When BaCu$_2$Ga$_2$ (space group I4/mmm) is calculated with DFT (r2SCAN), the N_5d(E$_F$) of Ba in states/(eV·Ba atom) is 0.47, the N_3d(E$_F$) of Cu in states/(eV·Cu atom) is 0.10, the N_4s(E$_F$) of Ga in states/(eV·Ga atom) is 0.053 and the N_4p(E$_F$) of Ga in states/(eV·Ga atom) is 0.56.
We ran DFT (r2SCAN) on HfTi$_3$ (space group P6$_3$/mmc) and found that its V$_{zz}$(Hf) is 11.3 ×10²¹ V/m², its Hf quadrupolar asymmetry parameter η$_Q$ is 0.00, its Hf quadrupolar coupling constant C$_Q$ (absolute value) is 922 MHz, its highest zero-field quadrupole resonance frequency of the Hf nuclei is 198 MHz, its V$_{zz}$(Ti) is 1.92 ×10²¹ V/m² and its Ti quadrupolar asymmetry parameter η$_Q$ is 0.23.
We ran DFT (r2SCAN) on Ba$_2$Au$_3$Ga$_4$Sb (space group P$\bar{4}$m2) and found that its width of the photon-energy range with hyperbolic dispersion is 0.00 eV and its avg. Im ε$_{inter}$ for λ from 800 to 2500 nm is 45.
We ran DFT (r2SCAN) on Na2LiInF6 (space group P21/c) and found that its In 5s electron count per atom (filled states) is 0.4, its VBM-referenced center of mass of the occupied In 5s partial DOS is -3.62 eV, its In 5p electron count per atom (filled states) is 0.5, its VBM-referenced center of mass of the occupied In 5p partial DOS is -2.02 eV, its F 2p electron count per atom (filled states) is 5.7 and its VBM-referenced center of mass of the occupied F 2p partial DOS is -0.92 eV.
When FrCr(CO$_3$)$_2$ (space group R$\bar{3}$) is calculated with r²SCAN+U, the formation energy is -1.9 eV/atom.
When PbCdAs$_2$O$_7$ (space group P$\bar{1}$) is calculated with DFT (r2SCAN), the V$_{zz}$(Pb) is -9.52 ×10²¹ V/m², the Pb quadrupolar asymmetry parameter η$_Q$ is 0.66, the V$_{zz}$(Cd) is 7.68 ×10²¹ V/m² and the Cd quadrupolar asymmetry parameter η$_Q$ is 0.42.
When Ca3Pd7Ag2 (space group R-3m) is calculated with DFT (r2SCAN), the ρ × λ (worst axis) is 30.0 ×10⁻¹⁶ Ω m².
We ran DFT (r2SCAN) on CaMnGe (space group P4/nmm) and found that its V$_{zz}$(Ca) is 0.27 ×10²¹ V/m², its Ca quadrupolar asymmetry parameter η$_Q$ is 0.00, its Ca quadrupolar coupling constant C$_Q$ (absolute value) is 0.269 MHz, its highest zero-field quadrupole resonance frequency of the Ca nuclei is 0.058 MHz, its V$_{zz}$(Mn) is 1.23 ×10²¹ V/m² and its Mn quadrupolar asymmetry parameter η$_Q$ is 0.00.
When Zn2NiWO6 (space group P21/c) is calculated with hybrid DFT (HSE06), the theoretical energy band gap is 3.6 eV.
When La$_2$Pt$_5$B (space group I4mm) is calculated with DFT (r2SCAN), the formation energy is -1.0 eV/atom.
We ran DFT (r2SCAN) on LaGa$_3$Ge (space group Cmcm) and found that its free-carrier plasma frequency is 5.61 eV, its rms band velocity at the Fermi level is 8.53 ×10⁵ m/s, its bulk resistivity × electron mean free path is 13.9 ×10⁻¹⁶ Ω m², its ω$_p$,min is 3.35 eV, its largest principal plasma frequency is 6.47 eV and its resistivity–mean free path product along the best axis is 10.7 ×10⁻¹⁶ Ω m².
We ran r²SCAN+U on MnSnF$_6$ (space group R$\bar{3}$) and found that its in-plane electron effective mass m*$_{ab}$ is 0.65 m_e and its m$_e$* along c is 0.60 m_e.
We ran DFT (r2SCAN) on Hf$_6$GeBi$_2$ (space group P$\bar{6}$2m) and found that its free-carrier plasma frequency is 1.89 eV, its rms band velocity at the Fermi level is 2.95 ×10⁵ m/s, its bulk resistivity × electron mean free path is 44.2 ×10⁻¹⁶ Ω m², its ω$_p$,min is 1.87 eV, its largest principal plasma frequency is 1.91 eV and its resistivity–mean free path product along the best axis is 43.6 ×10⁻¹⁶ Ω m².
We ran DFT (r2SCAN) on D022 TaPd$_3$ (space group I4/mmm) and found that its unscreened Drude plasma frequency ħω_p is 4.55 eV, its smallest principal Drude plasma energy ħω_p is 4.05 eV, its lowest plasmon excitation energy is 9.96 eV, its interband absorption onset energy is 0.49 eV, its solar absorptance of an opaque sample is 47 % and its visible light transmission (VLT) through a 10 nm film is 16 %.
When V$_3$Ag (space group Cmmm) is calculated with DFT (r2SCAN), the electronic DOS at the Fermi energy is 0.93 per eV per atom.
When HoTe$_2$O$_5$Cl (space group P$\bar{1}$) is calculated with r²SCAN+rVV10 shifted to the HSE06 gap, the refractive index n for 589 nm light polarised almost normal to the a–b plane is 2.06, the refractive index n at 45° from [100] (λ = 589 nm) is 2.21 and the 589 nm refractive index along an indicatrix axis inclined at 43° to b is 2.22.